With hybrid DFT (HSE06), we obtain for Cd2 Hg3 S3 Se2 (Imm2) ((001) in-plane biaxial strain of -1.2%) a calculated band-gap energy of 0.71 eV.
With r²SCAN+D3(BJ)-ATM, we obtain for Ba2 O6 Sr1 W1 (Fm-3m) a formation energy of -3.01 eV per atom.
Calculations on In2 Mn1 V1 (F-43m) with hybrid DFT (HSE06) yield a formation energy of 0.28 eV per atom.
With hybrid DFT (HSE06), we obtain for Fe1 V5 (Cmmm) an atomic volume of 12.3 Å³/atom.
Calculations on ordered Sc0.75Al0.25N (Cmmm) with DFT (LDA) yield a formation energy of -2.10 eV per atom.
With DFT (r2SCAN), we obtain for Al2 Co3 La1 (P6/mmm) (remark: doubtful) an atomic volume of 16.2 Å³/atom.
With DD-r²SCANH, we obtain for ordered In0.75Al0.25Sb (R3m) a calculated direct band gap of 0.678 eV.
Calculations on Cs2SrCaI2Br4 (I4/mmm) with hybrid DFT (HSE06) yield an atomic volume of 43.7 Å³/atom.
With DFT-PBEsol, we obtain for Al1 Au2 B1 Se4 (I-4) a lowest q = 0 optical phonon frequency ν_opt (minus sign if imaginary) of -25.31 cm⁻¹.
With DFT (LDA), we obtain for Al6 As3 Ga1 P4 (R3m) a formation energy of -0.51 eV per atom.
With DFT (LDA), we obtain for Ba2 Bi1 K1 O5 (Immm) a formation energy of -2.16 eV per atom.
With TM, we obtain for Ag1 Ti2 (I4/mmm) (uniaxial [001] strain of -1%) a density of electronic states g(E) within roughly 0.2 eV on either side of the Fermi level of 0.582 states/eV per atom and an average electron speed at the Fermi level of 3.623 10⁵ m/s.
Calculations on TiNiSi (P4/nmm) with MACE-MPA-0 (machine-learned potential) yield a C44 of 70.96 GPa, a polycrystalline Poisson's ratio ν (Hill average) of 0.302, a polycrystalline longitudinal sound velocity of 6.829 km s⁻¹, a polycrystalline transverse sound velocity of 3.638 km s⁻¹ and a Debye temperature ΘD from the average sound velocity of 509.2 K.
Calculations on Mg3 Se1 Te3 Zn1 (Pmm2) with DFT (r2SCAN) yield a direction-averaged optical dielectric constant of 5.403 and a directionally averaged long-wavelength refractive index of 2.324.
Calculations on TiTaNbAl9 (Fmm2) with r²SCAN+SOC yield an atomic volume of 15.7 Å³/atom.
With hybrid DFT (HSE06), we obtain for Mn1 Ta3 (Cmmm) a density of electronic states g(E) within roughly 0.2 eV on either side of the Fermi level of 0.572 states/eV per atom and an average electron speed at the Fermi level of 6.332 10⁵ m/s.